| crystal | case | method | remark | A<sub>iso</sub>(⁶⁹Ga) [MHz] | ⁶⁹Ga anisotropic hyperfine parameter b (A∥ = a + 2b) [MHz] |
|---|---|---|---|---|---|
| gallium(III) nitride (GaN) | complex of a Li interstitial and a Mn dopant on a Ga site, charge 0, spin 5/2, about Cs symmetry, nucleus: Ga with 4 N at 1.90 to 1.96 Å, 3.09 Å from the atom with the most spin, mean of 2 alike | DD-PBE0 on HSE06 geometries | the isotropic part lacks core polarization | 11.1 | 0.74 |